Computed values

With DFT-HSE06, we obtain for C2H6BF4N5 (space group P-1, No. 2) a computed energy band gap of 5.70 eV.